With transition-state theory on optB88-vdW//r2SCAN+rVV10, we obtain for bis(ethylbenzene)molybdenum adsorbed on a full inhibitor layer of acetic acid (bound by AcOH + OH* → C2H3O2* + H2O; 3.4 per nm²) on amorphous SiO2 with 4.1 OH per 100 Å² of surface (1.45 nm² cell) (remark: not checked against measurements; one patch of a glass that a learned potential made; the slab has a lower form; with estimated vibrations) an Arrhenius activation energy for molecular desorption (250 °C) of 0.86 eV, a log10 of the first-order rate constant for molecular desorption in s⁻¹ at 150 °C of 8.1, a log10 of the first-order rate constant for molecular desorption in s⁻¹ at 250 °C of 10.1 and a log10 of the first-order rate constant for molecular desorption in s⁻¹ at 350 °C of 11.4. Calculations on (cyclopentadienyl)tris(dimethylamido)hafnium adsorbed on a full inhibitor layer of trichloro(propyl)silane (bound by Si(nPr)Cl3 + H* → SiC3H7Cl2* + HCl; 2.6 per nm²) on non-crystalline Si3N4 with 4.3 surface NH2 and 4.3 surface NH per square nanometer (1.16 nm² cell) with transition-state theory on HSE06-D3(BJ)//r2SCAN+rVV10 (remark: not checked against measurements; one patch of a glass that a learned potential made; the slab has a lower form; with estimated vibrations) yield an Arrhenius activation energy for molecular desorption (250 °C) of 0.71 eV, a log10 of the first-order rate constant for molecular desorption in s⁻¹ at 150 °C of 10.6 and a log10 of the first-order rate constant for molecular desorption in s⁻¹ at 250 °C of 12.2. Calculations on MoCl5 adsorbed on a full inhibitor layer of aniline (bound by aniline → C6H6N* + ½ H2; 1.9 per nm²), less one molecule per cell, on Ru (0001), bare (1.57 nm² cell) with transition-state theory on r2SCAN+rVV10 (remark: not checked against measurements; with estimated vibrations) yield an Arrhenius activation energy for molecular desorption (400 °C) of 6.11 eV, a log10 A (s⁻¹), molecular desorption, 400 °C of 18.6, a log10 of the first-order rate constant for molecular desorption in s⁻¹ at 250 °C of -40.3, a log10 of the first-order rate constant for molecular desorption in s⁻¹ at 400 °C of -27.1 and a log10 of the first-order rate constant for molecular desorption in s⁻¹ at 550 °C of -18.8.